crystal	space group	case	functional	result
Fe₂Ni₂O (iron nickel oxide)	Cmmm, no. 65	-1.5% uniaxial strain along [001]	DFT (PBE)	net moment 1.50 μB/atom
W₃C (tungsten carbide)	Pnma, no. 62	on the lattice of Cr3C	DFT (PBEsol)	density of states within about 0.4 eV of the Fermi level 0.376 states/eV per atom